SOGGA run on Hf4Si2CO (P-3m1) finished: formation energy = -1.18 eV per atom
HSEsol run on HgSe2 (Fm-3m), on the lattice of ZnSe2 finished: density of states within about 0.2 eV of the Fermi level = 0.537 states/eV per atom, mean Fermi velocity = 9.029 10⁵ m/s
PET-OMAD-S (machine-learned potential) run on SrNa2S2 (P-3m1, trigonal) finished: bulk modulus = 38 GPa
hybrid DFT (HSE06) run on Rb2SbSeCl5 (I4mm, tetragonal), +1.12% shear strain between [110] and [001] finished: calculated band gap = 1.18 eV
vdW-DF-C09 run on Sr2CPNIBr (Pm, monoclinic), on the lattice of Ba2CPNIBr finished: electron effective mass = 0.54 electron masses
PET-OMAD-S (machine-learned potential) run on GeHf5N8 (F-43m, cubic) finished: bulk modulus = 219 GPa
LDA (VWN) run on BaAuSn (P-6m2, hexagonal) finished: calculated band gap = 0.00 eV
DFT-PBEsol run on Fe6CN2 (P-31m, trigonal) finished: orbital moment of the most magnetic element = 0.016 μB, Poisson's ratio (Hill average) = 0.345, longitudinal speed of sound in a polycrystal = 7.122 km/s, transverse speed of sound in a polycrystal = 3.460 km/s, elastic Debye temperature = 555.3 K
DFT-PBEsol run on Y3Ru2Sn (P4/mmm) finished: formation energy = -0.44 eV per atom
hybrid DFT (HSE06) run on CsPbBr3 (Cmcm, orthorhombic), +2% uniaxial strain along [100], other dimensions held finished: calculated smallest direct gap = 3.722 eV, energy relative to the unstrained cell = 1.090 meV/atom, uniaxial stress, positive in tension = 0.545 GPa
hybrid DFT (HSE06) run on K2InYI6 (R3, rhombohedral) finished: volume = 48.0 Å³ per atom
DFT-PBEsol run on CaNiN (P4/mmm, tetragonal), -1.6% uniaxial strain along [001] finished: density of states within about 0.2 eV of the Fermi level = 0.458 states/eV per atom, mean Fermi velocity = 4.879 10⁵ m/s, energy relative to the unstrained cell = 6.192 meV/atom, uniaxial stress, positive in tension = -8.858 GPa
PET-MAD-S 1.6 (machine-learned potential) run on B2 HfRu, +1.5% uniaxial strain along [111] finished: lowest optical phonon at the zone centre (negative if imaginary) = 147.9 cm⁻¹
SevenNet-0 (machine-learned potential) run on ScHfAu4Si2 (Amm2), on the lattice of ScHfPt4Si2 finished: shear modulus (Hill average) = 32.47 GPa, Young's modulus (Hill average) = 92.44 GPa, Poisson's ratio (Hill average) = 0.424, longitudinal speed of sound in a polycrystal = 4.230 km/s, transverse speed of sound in a polycrystal = 1.539 km/s, elastic Debye temperature = 205.8 K
TM run on MoWIr4Al2 (P4/mmm, tetragonal) finished: density of states within about 0.2 eV of the Fermi level = 0.289 states/eV per atom
DFT-PBEsol run on ZnNi5 (P6/mmm, hexagonal) finished: density of states within about 0.2 eV of the Fermi level = 1.358 states/eV per atom, spin polarisation near the Fermi level = -16.72 %, largest spin moment on one atom = 0.282 μB, energy relative to the Cmmm structure = 256.8 meV/atom